| formula | system | method | remark | Ti 2p3/2 binding energy shift relative to the substrate peak [eV] |
|---|---|---|---|---|
| bare TiN(100) | surface Ti atom (bonded to 5 N, and to O of the adsorbate; 0.1 Å below the adsorbate-free surface's top heavy atom; one of 4 alike) beside intact adsorbed Hf(OMe)4, coverage 0.86 per nm² | RPBE ΔSCF on r2SCAN+rVV10 geometries | its lab check passed, but had no case like this | 0.06 |
| bare (001) surface of C54-TiSi2 | surface Ti atom (bonded to 8 Si, and to Cl of the adsorbate; level with the adsorbate-free surface's top heavy atom) beside intact adsorbed HCl, coverage = 0.64/nm2 | RPBE ΔSCF on r2SCAN+rVV10 geometries | its lab check passed, but had no case like this; the thin slab distorts; the surface is metastable, as it has a lower form; at best metastable, as a reacted form is lower | 0.49 |